{"formula": "FeCo2Ni", "sg": "P4/mmm", "xc": "RPBE", "magnetic moment per atom [μ_B/atom]": 1.58}